DFT results

| Crystal | Symmetry | Case | Functional | Remark | Result |
|---|---|---|---|---|---|
| Ba3Al2Si2 | Immm | +3% biaxial strain in the (010) plane, other dimensions held | DFT (PBE) | - | density of states within about 0.2 eV of the Fermi level 0.453 states/eV per atom |
| LiRhIn2 | Fm-3m, no. 225 | - | PET-MAD-S 1.6 (machine-learned potential) | - | longitudinal speed of sound in a polycrystal 4.200 km/s; transverse speed of sound in a polycrystal 2.163 km/s; elastic Debye temperature 281.3 K |
| ZnAl2O4 spinel | Fd-3m | -1.5% biaxial strain in the (001) plane | HSE06@PBE | - | computed band gap 5.80 eV |
| TaSe2 | - | sheet | MACE-MPA-0 (machine-learned potential) | without LO-TO splitting | highest zone-center phonon 247 cm⁻¹ |